At the HSE06 level, a substitutional germanium impurity at the indium site (GeIn) in trigonal Al5 In1 Sb6 (#156) (substitution level 1/4) shows a calculated highest occupied to lowest unoccupied eigenvalue gap of 0.000 eV.
According to TM, a substitutional palladium impurity at the scandium site (PdSc) (site 3 of 3) in monoclinic scandium oxide (substitution level 1/12) has a calculated highest occupied to lowest unoccupied eigenvalue gap of 0.703 eV.
According to HSE06, a substitutional mercury impurity at the aluminum site (HgAl) in monoclinic Al1 As3 Ga3 P1 (#7) (substitution level 1/4) has a calculated highest occupied to lowest unoccupied eigenvalue gap of 0.000 eV.
According to HSE06, juangodoyite Na2CuC2O6 (P21/c) has a calculated highest occupied to lowest unoccupied eigenvalue gap of 3.740 eV and a largest atomic spin magnetic moment of 0.718 μB.
According to HSE06, a substitutional lithium impurity at the tin site (LiSn) in tetragonal Pb3 Se2 Sn1 Te2 (#99) (substitution level 1/4) has a calculated highest occupied to lowest unoccupied eigenvalue gap of 0.000 eV.
According to r2SCAN+D3(BJ)-ATM, a neutral missing gallium atom (VGa) in trigonal Bi1 Ga1 H1 Rb1 (#156) (supercell size: 36 atoms) has a calculated highest occupied to lowest unoccupied eigenvalue gap of 0.000 eV.
At the PBEsol level, cubic Ge1 Hg1 Sr2 (#225) shows a calculated highest occupied to lowest unoccupied eigenvalue gap of 0.000 eV.
At the PBE0-1/3 level, Cd18SnSe17 (R3m) shows a calculated highest occupied to lowest unoccupied eigenvalue gap of 1.327 eV and a largest atomic spin magnetic moment of 0.514 μB.
At the PBEsol level, Pb2Cd6S3Se5 (Cm) shows a calculated highest occupied to lowest unoccupied eigenvalue gap of 0.026 eV.
At the DD-RSH-CAM level, a neutral missing strontium atom (VSr) (10-fold site) in tetragonal O1 Po1 Sr2 (#129) (supercell size: 32 atoms) shows a calculated highest occupied to lowest unoccupied eigenvalue gap of 1.779 eV.
According to LDA, neutral hydrogen in an interstitial position (Hᵢ) in tetragonal K2 Na2 S1 Se1 (#99) (supercell size: 24 atoms) has a calculated highest occupied to lowest unoccupied eigenvalue gap of 0.181 eV.
At the PBEsol level, a substitutional arsenic impurity at the phosphorus site (AsP) (site 2 of 3) in tetragonal zinc phosphide (substitution level 1/16) shows a calculated highest occupied to lowest unoccupied eigenvalue gap of 0.186 eV.
According to LDA, 3R-indium monoselenide has a calculated highest occupied to lowest unoccupied eigenvalue gap of 0.193 eV.
At the BEEF-vdW level, a substitutional copper impurity at the bismuth site (CuBi) (7-fold site) in triclinic bismuth niobate (#2) (substitution level 1/4) shows a calculated highest occupied to lowest unoccupied eigenvalue gap of 0.948 eV.
According to HSE06, Na2TaVSe4 (P-6m2) has a calculated highest occupied to lowest unoccupied eigenvalue gap of 0.000 eV.
According to SOGGA, a substitutional arsenic impurity at the bismuth site (AsBi) in triclinic Bi1 Hg1 P1 Sr2 (#2) (substitution level 1/6) has a calculated highest occupied to lowest unoccupied eigenvalue gap of 0.000 eV.